DFT results

Nb-In compound Nb₂In₅ (P4/mbm), (100) facet, d_slab = 10.0 Å by HSE12s+SOC (remark: doubtful: it includes the strain energy of another functional's geometry) → surface energy γ 1.4 J/m^2
SnSi₇C₂Ge₆ (Cm) by GAM → computed occupied-unoccupied gap 0.000 eV
TaMoC2 (P2) by HSE06 → computed energy band gap 0.0 eV
iron nickel arsenide (FeNi₅As) (P4/mmm) by WC → electronic density of states near the Fermi level (within about 0.4 eV) 0.652 states/eV per atom, spin polarization near the Fermi level -34.85 %, largest local spin magnetic moment μ_spin 3.021 Bohr magnetons
magnesium mercury zinc sulfide (MgHgZnS₃) (C2), substitutional antimony on the mercury site, 1/5 substitution by MN15 (remark: doubtful) → computed max. energy gap near EF 2.512 eV
beta-Ta₂N, substitutional lead on the tantalum site, 1/18 substitution by HSE06 → electronic density of states near the Fermi level (within about 0.4 eV) 0.282 states/eV per atom
Mg-La-Zn compound Mg₂LaZn₂ (I4/mmm) by PBEsol → electronic density of states near the Fermi level (within about 0.2 eV) 0.864 states/eV per atom, elastic stiffness c11 42.95 GPa, elastic stiffness c12 70.54 GPa, elastic stiffness c13 45.26 GPa, elastic stiffness c33 76.59 GPa, elastic stiffness c44 33.15 GPa
A-type La₂O₃ by PBEsol → elastic stiffness c44 64.19 GPa, Poisson's ratio (Hill) 0.342, vL (polycrystal) 5.178 km/s, isotropic aggregate VS 2.538 km/s, elastic Debye temperature θD 337.0 K; vs observed: Debye temperature = 433 K
Pt-Au compound PtAu₃ (P6̄m2), (112̄0) facet, d_slab = 4.2 Å by LDA (remark: doubtful: it includes the strain energy of another functional's geometry) → surface energy γ 2.0 J/m^2
CoCdOS, (100) slab, ~11 Å thick, indexed on the ordered crystal's axes, outermost Cd replaced by Zn by PBEsol → average nearest-neighbor distance 2.151 Å, geometric thickness (center to center of the outermost atoms) 9.925 Å, dNN between a substituted site and the rest of the film 2.233 Å
platinum bismuth selenide (Pt₂BiSe₃) (R3̄m), substitutional tin on the bismuth site, 1/4 substitution by HSE06+D3(BJ) → electronic density of states near the Fermi level (within about 0.4 eV) 0.335 states/eV per atom
La-Rh-Co compound La₆RhCo₂ (P3̄1m), (112̄0) facet, d_slab = 3.5 Å by HSE06 → computed energy band gap 0.0 eV
calcium platinum oxide (CaPt₂O₄) (P4₂/mmc), substitutional lead on the platinum site, 1/8 substitution by r²SCAN → electronic density of states near the Fermi level (within about 0.4 eV) 0.629 states/eV per atom
tin bismuth selenide (SnBiSe₃) (R3̄) by PBEsol+D3(BJ) → formation energy -0.3 eV atom⁻¹
Pd-Au compound PdAu₇ (Fm3̄m), substitutional silver on the gold site (next to 12 Au), 3.57% Ag-doped by OFR2 (remark: doubtful: the k-mesh, or the interpolation on it, may be too coarse) → electronic density of states near the Fermi level (within about 0.4 eV) 0.280 states/eV per atom
Nb-Rh-Ni compound Nb₂Rh₃Ni₃ (Pmmm), neutral rhodium on the nickel site (next to 4 Nb, 4 Ni and 4 Rh), 32-atom supercell, elemental reference states by PBEsol → defect formation enthalpy ΔHf -0.3 eV